amorphous HfO2 with 6.7 OH per nm², reaction [C5HF6O2]* + HfCl4 → Cl* + [C5HF6O2]HfCl3* at a full inhibitor layer of hexafluoroacetylacetone (enol) (bound by Hhfac + OH* → C5HO2F6* + H2O; 2.5 per nm²), less one molecule per cell,, 1.19 nm² cell | rev-vdW-DF2//r²SCAN+rVV10 (remark: not checked against measurements; a lower path may exist; one patch of a glass that a learned potential made; the reference layer relaxed to a lower form; the top may be a constrained point on the way into the layer; the top of the way in, as none of the reaction's own was located) | transition-state energy (relative to the separated reactants) -0.31 eV